First-principles data

We ran r2SCAN meta-GGA on LiIr in P-6m2 and found that its mean interband ε2 from 800 to 2500 nm is 3.7.

When the rubidium silver iron chloride Rb3Ag2FeCl9 in P-3m1 is calculated with r2SCAN+U+rVV10, the states at the Fermi level per eV per atom of its element (Ag 4d) is 0.32, the states at the Fermi level per eV per atom of its element (Fe 3d) is 0.010 and the states at the Fermi level per eV per atom of its element (Cl 3p) is 0.11.

When MnF3 (manganese(III) fluoride) in P-1 is calculated with HSE06 hybrid DFT, the computed band gap is 2.3 eV.

We ran r2SCAN+rVV10 on intermetallic Y3Au3Bi4 in I-43d and found that its gap slope with pressure is 27.7 meV/GPa, its computed gap slope with log volume is -2.24 eV, its computed least direct gap slope with log volume is -1.77 eV and its hydrostatic bulk modulus is 80.8 GPa.

When the molybdenum oxide Mo4O11 in Pc is calculated with r2SCAN+U, the electron mass (along b) is 0.75 m_e, the electron mass (along a) is 1.1 m_e and the electron mass (along c) is 15 m_e.

When intermetallic HfCuGa2 in P4/mmm is calculated with r2SCAN meta-GGA, the quadrupole coupling size (Cu) is 13.1 MHz, the highest NQR line (Cu) is 6.54 MHz, the field gradient Vzz (Ga) is 9.09 ×10²¹ V/m², the field gradient's asymmetry (Ga) is 0.42, the quadrupole coupling size (Ga) is 37.6 MHz and the highest NQR line (Ga) is 19.3 MHz.

When the barium strontium bismuth fluoride BaSrBiF2 in I4mm is calculated with r2SCAN+rVV10, the states at the Fermi level per eV per atom of its element (Ba 5d) is 0.084, the states at the Fermi level per eV per atom of its element (Sr 4d) is 0.072, the states at the Fermi level per eV per atom of its element (Bi 6s) is 0.012, the states at the Fermi level per eV per atom of its element (Bi 6p) is 0.58 and the states at the Fermi level per eV per atom of its element (F 2p) is 0.003.

When CsCr(SO4)2 in P-3 is calculated with HSE06 hybrid DFT, the computed least direct gap is 5.01 eV.